DFT results

Mo (space group Im-3m, No. 229), C-N interstitial pair, supercell: 108 sites, separation: 2.85 Å, shared host neighbors: 2, Mo neighbors: 6 for C, 6 for N by r²SCAN (remark: not checked against measurements; the interaction reaches far, so further shells and periodic images may matter) -> pair binding energy (positive when binding is favorable) 0.351 eV
Cu (space group Fm-3m, No. 225), Rh_Cu + H_i defect complex, periodic simulation cell of 108 sites by r²SCAN (remark: not checked against measurements) -> maximum binding energy among the configurations examined (attraction positive) 0.213 eV
Ru (space group P63/mmc, No. 194), B-O interstitial pair, supercell: 96 sites, separation: 2.44 Å, shared host neighbors: 2, Ru neighbors: 6 for B, 4 for O by r²SCAN (remark: not checked against measurements; may not be converged with the cell's size) -> pair binding energy (positive when binding is favorable) -0.251 eV
CuAl2 (space group I4/mcm, No. 140), Mn_Cu + O_i defect complex, θ phase, supercell of 96 sites, pair separation 5.69 Å, no common host neighbour, O coordinated by 4 Al by RPBE on rescaled r2SCAN geometries (remark: not checked against measurements; the functionals find different magnetic states) -> pair binding energy (positive when binding is favorable) -0.014 eV